DFT results

HP1-SiS₂
functional: HSE06+D3
calculated band-gap energy: 4.32 eV

Au2 Cd1 Ge1 Se3 Te1 (Cm)
functional: PET-MAD-S 1.6 (machine-learned potential)
lowest q = 0 optical phonon frequency ν_opt (minus sign if imaginary): 28.05 cm⁻¹

cadmium aluminum gallium sulfide (Cd₂Al₃GaS₈) (C2)
functional: PET-MAD-S 1.6 (machine-learned potential)
remark: without LO-TO splitting
highest Γ-point phonon frequency: 461 cm⁻¹

La-Co-Ga compound La₂Co₃Ga (R3̄m)
functional: MACE-MPA-0 (machine-learned potential)
elastic stiffness c44: 13.55 GPa
Hill-averaged Poisson ratio: 0.381
polycrystalline longitudinal sound velocity: 3.852 km s⁻¹
transverse wave speed cT in a polycrystalline solid: 1.688 km s⁻¹
θD from elastic constants: 220.1 K